With rev-vdW-DF2, we obtain for CH3CNCH(CH2)CH2 adsorbed on Al-terminated NiAl(100) a shortest bond from adsorbate C to surface Al of 2.06 Å, a shortest bond from adsorbate N to surface Al of 1.91 Å, a longest C-C bond length within the adsorbate of 1.55 Å and a longest C-N bond length within the adsorbate of 1.49 Å.
With rev-vdW-DF2, we obtain for vtms adsorbed on Al/Cu-terminated θ-CuAl2(101) (vtms: vinyltrimethylsilane, SiC5H12) a shortest bond from adsorbate C to surface Al of 2.04 Å, a C-C bond length within the adsorbate of 1.54 Å and a longest C-Si bond length within the adsorbate of 1.91 Å.
Calculations on CH₂C(CH₂)NH on Al/Cu-terminated η2-CuAl(001) (axis setting b < c < a) with rev-vdW-DF2 yield a shortest bond from adsorbate C to surface Al of 2.07 Å, a shortest bond from adsorbate N to surface Al of 1.96 Å, a C-H bond length within the adsorbate of 1.10 Å, a longest C-C bond length within the adsorbate of 1.45 Å, a C-N bond length within the adsorbate of 1.36 Å and a N-H bond length within the adsorbate of 1.03 Å.
Calculations on adsorbed CCCCC on CoAl(110) (mixed Al/Co termination, I precoverage 3.3 nm⁻²) (simulation cell of 0.91 nm² in the surface plane) with rev-vdW-DF2 yield a shortest bond from adsorbate C to surface Al of 1.92 Å, a shortest bond from adsorbate C to surface Co of 1.93 Å and a longest C-C bond length within the adsorbate of 1.38 Å.
Calculations on AlEt3 adsorbed on bare AlN(10-10) (non-dissociative adsorption, θ = 1.08 nm⁻²) with r2SCAN+rVV10 (remark: partly dissociated, with a bond stretched by over 18%; at best metastable, as a reacted form is lower in r2SCAN+rVV10) yield a shortest bond from adsorbate C to surface Al of 2.08 Å, a shortest bond from adsorbate Al to surface N of 1.86 Å, a largest change in Al-C bond length on adsorption of 0.416 Å and a largest change in C-H bond length on adsorption of 0.018 Å.
Calculations on cyclo[CH2CH2CH2CH2CH] adsorbed on Al-terminated Ni2Al3(10-11) with rev-vdW-DF2 yield a shortest bond from adsorbate C to surface Al of 2.03 Å and a longest C-C bond length within the adsorbate of 1.55 Å.
With rev-vdW-DF2, we obtain for Al(CH₃)₃I adsorbed on an aluminum-terminated Al₃Ta(110) slab precovered with 8.6 carbon atoms per nm² (simulation cell of 1.4 nm² in the surface plane) (remark: the surface itself rearranges; the layer rearranges into a lower form than its reference; an adsorbate has partly split; the layer has a lower arrangement that the search missed; may include a further rebuilding of the surface) a shortest bond from adsorbate C to surface Al of 2.50 Å, a shortest bond from adsorbate I to surface Al of 2.77 Å, a longest Al-C bond length within the adsorbate of 2.01 Å and a Al-I bond length within the adsorbate of 3.10 Å.
Calculations on CH3 adsorbed on Al-terminated γ-TiAl(110) precovered with 17.5 F per nm² (1.37 nm² cell) with rev-vdW-DF2 (remark: the surface itself rearranges; the layer rearranges into a lower form than its reference; the layer has a lower arrangement that the search missed; the search may have missed a lower arrangement of the layer; may include a further rebuilding of the surface) yield a shortest bond from adsorbate C to surface Al of 1.94 Å and a C-H bond length within the adsorbate of 1.10 Å.